Simulation summary

Within harmonic transition-state theory on rev-vdW-DF2, the transfer of one hydrogen atom from CH3CH(CH3)OH* to the surface, leaving CH3CH(CH2)OH*, on Ru(0001) initially covered with 1.9 EtCp groups/nm² (in-plane cell area 1.59 nm²) (remark: this method missed its lab check on clean surfaces' barriers; may be too fast, as any rise to the separated fragments isn't counted) is found to have a decadic logarithm of the forward rate coefficient in s⁻¹ at 200 °C of 3.9, a decadic logarithm of the forward rate coefficient in s⁻¹ at 300 °C of 5.3 and a decadic logarithm of the forward rate coefficient in s⁻¹ at 400 °C of 6.3.